Computed values

UIr2Si2 in P4/nmm, (100) surface, 8.1 Å film by PBEsol+SOC (remark: not the ground state) => E_vac − EF 4.48 eV
CaCo₄As₂ in P4₂/mnm, (100) facet, 14.4 Å film by HISS => E_vac − EF 4.69 eV
La₃Y₂ in R3̄m, (0001) facet, 14.6 Å film by r2SCAN+SOC => E_vac − EF 3.13 eV
Ba₂LaO₃, (001)-oriented slab, about 12 Å thick (on the ordered crystal's own axes) by PBEsol => E_vac − EF 2.50 eV
YNiGe2 in Cmcm, (100) surface, 4.0 Å film by HSE03 => E_vac − EF 4.03 eV
CaAg₂In, (101̄0)-oriented slab, about 8 Å thick (on the ordered crystal's own axes), with Cu for the outermost Ag by HISS => E_vac − EF 3.20 eV
BaRh₂In in R3̄m, (101̄0) facet, 8.0 Å film by r2SCAN+SOC => E_vac − EF 3.32 eV
TiNiCuAl, (110)-oriented slab, about 8 Å thick, with Ir for the outermost Al by HSE06 => E_vac − EF 4.74 eV
Ag4Cu3 in C2/m, (110) surface, 10.9 Å film by TM => E_vac − EF 4.33 eV
Ta₃W₄Mo in P4/mmm, (110) facet, 11.3 Å film by r2SCAN => E_vac − EF 4.77 eV
CrAl in P4/nmm, (110) surface, 12.6 Å film by PBEsol => E_vac − EF 4.68 eV
HfPd₄Zn₅ in P4/mmm, (110) facet, 8.7 Å film by HSE06 => E_vac − EF 4.45 eV
La₂Pd₂Cu in Immm, (100) facet, 6.8 Å film by r2SCAN => E_vac − EF 2.95 eV
Nb₄W₅ in I4/mmm, (100) facet, 9.6 Å film by HISS => E_vac − EF 3.78 eV
RhNi3 in P63/mmc, (0001) surface, 4.1 Å film by PBEsol+SOC => E_vac − EF 5.17 eV
Zr5NbC6 in C2/m, (010) surface, 4.9 Å film by HSE06 => E_vac − EF 3.30 eV
Ag3Al5 in P4/mmm, (110) surface, 10.1 Å film by MVS => E_vac − EF 4.46 eV
RhZn in Pm3̄m, (110) facet, 10.5 Å film by HSE06 => E_vac − EF 4.85 eV
Hf₂Nb₂CN₂ in Imm2, (100) facet, 11.0 Å film by r2SCAN+SOC => E_vac − EF 3.04 eV
MnFeCoNi in I4̄m2, (100) facet, 6.9 Å film by TASK (remark: doubtful) => E_vac − EF 4.15 eV
TiNiAl₆ in C2/m, (010) facet, 9.8 Å film by r2SCAN => E_vac − EF 4.28 eV
CrB₄ (chromium tetraboride) in Pnnm, (001) facet, 5.7 Å film by HSE06 => E_vac − EF 4.45 eV
MgNi₂In, (101̄0)-oriented slab, about 11 Å thick (on the ordered crystal's own axes) by LDA => E_vac − EF 4.67 eV
CaMgPt₂Al, (100)-oriented slab, about 10 Å thick by HSE06 => E_vac − EF 3.68 eV
In2BiTe in Cmcm, (110) surface, 9.1 Å film by r2SCAN (remark: doubtful) => E_vac − EF 4.43 eV
Sr₃Al₂Ge₄ in C2/m, (110) facet, 15.8 Å film by BEEF-vdW (remark: doubtful: the differences between the cells may be largely numerical noise or rounding) => E_vac − EF 3.27 eV
Mg₃La₂Zn₃ in R3m, (112̄0) facet, 7.5 Å film by WC => E_vac − EF 2.72 eV
Sr₃YZn₄ in P4/mmm, (110) facet, 13.2 Å film by r2SCAN => E_vac − EF 2.96 eV
CaLa2Ni2 in Cmmm, (100) surface, 4.1 Å film by HISS => E_vac − EF 2.10 eV
In₄PAs₃ in R3̄m, (112̄0) facet, 5.9 Å film by PBEsol => E_vac − EF 4.62 eV
Ti₄C₂SbP in P6̄m2, (112̄0) facet, 4.8 Å film by HSE06 => E_vac − EF 4.15 eV
ZrCuGa in Pnma, (100) facet, 12.9 Å film by r2SCAN+SOC => E_vac − EF 4.65 eV